Calculated properties

With MACE-MPA-0 (machine-learned potential), we obtain for RbLaSnBr6 (space group No. 149) a formation enthalpy of -1.75 eV atom⁻¹.
Calculations on SiGeS2Se2 (space group No. 74) with DFT-LDA yield a formation enthalpy of -0.42 eV atom⁻¹.
With MACE-MPA-0 (machine-learned potential), we obtain for Cr6AlGe (space group Pm-3) a formation enthalpy of -0.10 eV atom⁻¹.
With DFT-LDA, we obtain for SnGeSe4 (space group I-4) (remark: doubtful: it includes the strain energy of another functional's geometry) a formation enthalpy of -0.20 eV atom⁻¹.
With HSE06 hybrid DFT, we obtain for Mo3PtSe8 (space group No. 148) a formation enthalpy of -0.32 eV atom⁻¹.
With optB88-vdW, we obtain for MgInAlSeS3 (space group No. 1) (remark: doubtful: it includes the strain energy of another functional's geometry) a formation enthalpy of -1.14 eV atom⁻¹.
Calculations on CaTiCu2 (space group No. 123) with MACE-MPA-0 (machine-learned potential) yield a formation enthalpy of -0.03 eV atom⁻¹.
With HSE06 hybrid DFT, we obtain for TiRu2IrAl2 (space group No. 65) a formation enthalpy of -1.09 eV atom⁻¹.